First-principles data

## DyAuIn (No. 189)
PBEsol results
density: 11.93 g/cm³
energy above competing phases: -62 meV/atom
states at Fermi level: 0.36 per eV per atom